Computed values

## Ga-Zn-O in the amorphous phase (Ga:Zn at. ratio 2:1), Zn atom (neighbours O at 1.88, 1.88 and 1.91 Å; nearest metal Ga at 2.75 Å; 1.91 Å from the defect) at an O vacancy (charge +1; the missing O was bonded to 2 Ga and 1 Zn; nearest metals Ga at 1.8 Å, Zn at 1.9 Å, Ga at 2.2 Å, Ga at 2.7 Å and Zn at 3.3 Å)
DFT (r2SCAN) results
remark: not checked against measurements; a learned potential made the glass; the isotropic part lacks core polarization; this form is never the stable one in HSE06
a$_{iso}$(⁶⁷Zn): 42.3 MHz
smallest-magnitude principal component of the zinc-67 hyperfine interaction: 32.6 MHz
intermediate-magnitude ⁶⁷Zn A-tensor principal component: 34.8 MHz
largest-magnitude principal value of the ⁶⁷Zn hyperfine tensor: 59.3 MHz

## interstitial metal atom, Ag, in organosilicate low-k dielectric (SiCOH) with [CH3]/[Si] = 2/3, net charge 0, mean of the cells
DFT (r2SCAN) results
remark: not checked against measurements; the glass is a bond-switching model
migration barrier over 10 Å from the lowest-energy site: 0.30 eV

## cation-terminated In$_{0.5}$Ga$_{0.5}$As(001) capped with Al$_2$O$_3$, Ga dangling bond (backed by two As and one O) with added F (charge 0; 0.1 Å into the In0.5Ga0.5As from the interface; nearest its centre are F at 0.9 Å, Ga at 0.9 Å and O at 2.4 Å) in a stack
PBEsol on HSE06 geometries results
remark: atoms' shifts narrowly missed their lab check; one small model of the interface; the alloy is an ordered stand-in
defect-induced initial-state O 1s core-level shift for one atom 3.4 Å from the defect center: -0.12 eV
defect-induced initial-state Al 2p core-level shift for one atom 3.7 Å from the defect center: -0.03 eV
defect-induced O 1s core-level binding energy shift (initial-state approximation, single atom at 3.9 Å from the defect centre, lower-valued of 2 groups there): -0.10 eV
defect-induced initial-state O 1s binding-energy shift for one atom 3.9 Å from the defect center (higher-valued of 2 site types at that distance): -0.03 eV
defect-induced initial-state O 1s core-level shift for one atom 4.0 Å from the defect center: -0.02 eV
defect-induced initial-state In 3d core-level shift for one atom 4.1 Å from the defect center: -0.03 eV

## Mo$_2$C (space group Pbcn, orthorhombic), vacancy-assisted Os migration, replacing molybdenum, paired with a molybdenum vacancy, with a < c < b
RPBE on r2SCAN geometries results
remark: the same calculation in r2SCAN missed its lab check
activation energy for diffusion with a frozen-in vacancy concentration: 2.40 eV

## bare cubic TaN(100), distorted, C atom (in CH3; bonded to 3 H, and to Ta of the surface) of reacted CH3F (split into CH3 (on Ta) and F (on Ta)), coverage 0.65 per nm²
RPBE ΔSCF on r2SCAN+rVV10 geometries results
remark: its lab check passed, but had no case like this; the thin slab distorts; the surface is metastable, as it has a lower form; the slab is probably too thin, so it may be 0.4 eV off; other products may be lower
C 1s core-level binding energy relative to E$_F$ (calibrated against one experimental peak): 283.18 eV

## surface-hydroxylated α-Al$_2$O$_3$(0001) with bridge-bonded OH at an areal density of 15.3 nm⁻², band of the bend of OH bonded to two Al and Mo (one mode per cell) at the reacting site before the step O-H* + (O)2MoF4* → (O)3MoF3* + HF (earlier: MoF6 binds at O-H and loses F as HF, then the grafted group loses F as HF to another O-H), 1.4 nm² per periodic cell
r2SCAN+rVV10 results
remark: such values missed their lab check in r2SCAN+rVV10; less sure, as it couples to atoms that were held
harm. freq.: 678 1/cm

## In-Zn-O in the amorphous phase (In:Zn at. ratio 2:1), In atom (bonded to 6 O; 3.48 Å from the defect) at an O vacancy (charge 0; the missing O was bonded to 1 In and 2 Zn; nearest metals Zn at 1.7 Å, In at 1.8 Å, Zn at 2.4 Å, In at 3.5 Å and In at 3.5 Å)
DFT (r2SCAN) results
remark: not checked against measurements; a learned potential made the glass; includes a lasting rearrangement of the glass; with the core hole its sign may differ
initial-state ΔBE(In 1s) vs. the In mean in the defect-free film: 0.32 eV
initial-state indium 1s core-electron binding energy minus that of the same atom without the defect: 0.17 eV

## Ni at the Mo(110)/bcc Ta(110) coincidence interface, solute coverage 1 atom per 0.63 nm², 9:8 coincidence cell, 19.5° rotation, Ta strained 1.1% and 1.1%
RPBE results
remark: the same calculation in r2SCAN missed its lab check; an idealized interface, with no sites tried inside the Ta; an atom of the conductor has entered the other material
change in ideal work of separation per segregant atom, Rice-Wang thermodynamic model, segregant on the Mo fracture surface (negative if embrittling): -0.45 eV